Formula; Symmetry; Case; Functional; Remark; Result
Mn2NiAu; P4/mmm; (110) surface, 8.3 Å film; PBEsol; -; "DOS near EF (about ±0.2 eV) 0.532 states/eV per atom; largest single-site spin moment (m_max) 3.824 Bohr magnetons"
C54 titanium digermanide; -; (010) surface plane, 10.7 Å thick; PBE; -; DOS near EF (about ±0.2 eV) 0.518 states/eV per atom
Ni-Ag compound Ni2Ag3; -; (100)-oriented film, ≈8 Å thick, Ag → Mg substitution at the outermost Ag sites; PBEsol; -; DOS near EF (about ±0.2 eV) 0.700 states/eV per atom
hcp hafnium metal; P63/mmc; -; PBE; -; "DOS near EF (about ±0.2 eV) 0.773 states/eV per atom; mean magnitude of the group velocity on the Fermi surface 4.033 10⁵ m/s"
indium metal; I4/mmm; (001) surface plane, 4.6 Å thick; optB88-vdW; doubtful; DOS near EF (about ±0.2 eV) 0.824 states/eV per atom
tantalum tungsten molybdenum silicide TaWMo2Si8; Cmm2; (010) surface plane, 11.8 Å thick; PBE; -; DOS near EF (about ±0.2 eV) 0.393 states/eV per atom
B2 CoTi; Pm-3m; (110) surface, 12.7 Å film; PBE; doubtful; "DOS near EF (about ±0.2 eV) 0.799 states/eV per atom; largest single-site spin moment (m_max) 0.922 Bohr magnetons"
sodium lithium gallium hydride NaLiGaH2; -; (110)-oriented film, ~8 Å thick, indexed on the ordered crystal's axes; rev-vdW-DF2; doubtful; DOS near EF (about ±0.2 eV) 0.096 states/eV per atom
silver selenide AgSe; F-43m; -; PBE; -; "DOS near EF (about ±0.2 eV) 0.860 states/eV per atom; mean magnitude of the group velocity on the Fermi surface 5.198 10⁵ m/s"
Co-Au-Pb compound CoAuPb4; I422; (100) surface plane, 6.9 Å thick; LDA; -; DOS near EF (about ±0.2 eV) 0.615 states/eV per atom
Zr4CoAu; I422; -; PBE; -; "DOS near EF (about ±0.2 eV) 1.289 states/eV per atom; G_VRH 22.02 GPa; modulus of elasticity (Hill average) 62.41 GPa; elastic stiffness coefficient c11 167.9 GPa; elastic stiffness coefficient c12 128.3 GPa; elastic stiffness coefficient c13 89.74 GPa"
ReMoS3Se; Pm; -; rVV10; -; "DOS near EF (about ±0.2 eV) 0.533 states/eV per atom; G_VRH 28.17 GPa; modulus of elasticity (Hill average) 71.07 GPa; polycrystalline Poisson's ratio ν (Hill average) 0.261"
CrGeTe2; Pnnm; -; PBE; -; "DOS near EF (about ±0.2 eV) 0.274 states/eV per atom; spin polarization near the Fermi level 93.88 %; largest single-site spin moment (m_max) 3.662 Bohr magnetons"
titanium molybdenum silicide TiMoSi2; P-6m2; (010) surface plane, 5.8 Å thick; PBEsol; -; DOS near EF (about ±0.2 eV) 1.011 states/eV per atom
iron monoboride; Pnma; (001) surface plane, 7.9 Å thick; PBEsol; -; "DOS near EF (about ±0.2 eV) 0.664 states/eV per atom; spin polarization near the Fermi level -42.64 %; largest single-site spin moment (m_max) 1.837 Bohr magnetons"
Ni-Sn-Bi compound Ni3Sn2Bi2; C2/m; (110) surface plane, 11.6 Å thick; r²SCAN; -; DOS near EF (about ±0.2 eV) 0.437 states/eV per atom
Al-Zr compound AlZr; P-6m2; (11-20) surface plane, 7.7 Å thick; optB86b-vdW; -; DOS near EF (about ±0.2 eV) 0.810 states/eV per atom
Al-Cu compound AlCu; R-3m; -; WC; -; "DOS near EF (about ±0.2 eV) 0.327 states/eV per atom; mean magnitude of the group velocity on the Fermi surface 9.261 10⁵ m/s"
gamma′-AlCu3; -; (001) surface plane, 13.7 Å thick; LDA; -; DOS near EF (about ±0.2 eV) 0.301 states/eV per atom
Ir-Cu-Al compound IrCuAl2; P63mc; (10-10) surface plane, 10.8 Å thick; PBEsol; -; DOS near EF (about ±0.2 eV) 0.336 states/eV per atom
lanthanum antimonide La2Sb; I4/mmm; -; r²SCAN; -; DOS near EF (about ±0.2 eV) 1.220 states/eV per atom
half-Heusler PtMnSb; -; (110) surface plane, 8.8 Å thick; BLYP; -; "DOS near EF (about ±0.2 eV) 0.339 states/eV per atom; spin polarization near the Fermi level 52.88 %; largest single-site spin moment (m_max) 4.056 Bohr magnetons"
platinum digermanide; Pnnm; (010) surface plane, 15.5 Å thick; r²SCAN; -; DOS near EF (about ±0.2 eV) 0.407 states/eV per atom
HfW; Pm-3m; (110) surface, 7.0 Å film; PBEsol; -; DOS near EF (about ±0.2 eV) 1.346 states/eV per atom
hafnium(IV) telluride; P-3m1; two-dimensional structure, 2-layer slab; r²SCAN; -; DOS near EF (about ±0.2 eV) 0.216 states/eV per atom
D03 GaFe3; -; (110) surface plane, 6.0 Å thick; r²SCAN; -; "DOS near EF (about ±0.2 eV) 0.668 states/eV per atom; spin polarization near the Fermi level -35.62 %; largest single-site spin moment (m_max) 2.807 Bohr magnetons"
Ni-Ga compound Ni3Ga; Pm-3m; (111) surface plane, 6.1 Å thick; PBEsol; -; "DOS near EF (about ±0.2 eV) 1.085 states/eV per atom; spin polarization near the Fermi level -47.05 %; largest single-site spin moment (m_max) 0.320 Bohr magnetons"
wolfram; -; (111) surface plane, 7.3 Å thick; PBE; -; DOS near EF (about ±0.2 eV) 0.869 states/eV per atom
delta-TiH2; Fm-3m; (111) surface, 23.0 Å film; PBEsol; -; DOS near EF (about ±0.2 eV) 0.649 states/eV per atom
Au-Bi compound Au3Bi; Pmmn; (100) surface plane, 7.0 Å thick; PBEsol; -; DOS near EF (about ±0.2 eV) 0.444 states/eV per atom
lead silicide PbSi5; P3m1; (11-20) surface plane, 6.0 Å thick; LDA; -; DOS near EF (about ±0.2 eV) 0.391 states/eV per atom
Cr-Fe compound CrFe4; C2/m; (100) surface plane, 5.7 Å thick; PBE; doubtful; "DOS near EF (about ±0.2 eV) 1.095 states/eV per atom; spin polarization near the Fermi level -31.85 %; largest single-site spin moment (m_max) 2.647 Bohr magnetons"